Simulation summary

Crystal  Symmetry  System  Method  Remark  Result
tetragonal YRh₂Sn  I4/mmm  Ga_{Sn} center, 1 out of 8  OFR2  doubtful: it includes the strain energy of another functional's geometry  substitution energy 0.10 eV
Ba5SSe4  Immm  -  PBEsol  -  transverse speed of sound in a polycrystal 2.164 km/s; elastic Debye temperature 220.2 K
tetragonal RhPdZnAl (110) surface  P4mm  d_slab = 6.4 Å  r2SCAN  -  computed band gap 0.00 eV
rhombohedral PbGe₂Br₆  R3̄m  Ge_{Pb}⁰ center, 36-atom cell, μi = μi(pure element)  r²SCAN+rVV10+SOC  doubtful: it includes the strain energy of another functional's geometry  formation energy 0.95 eV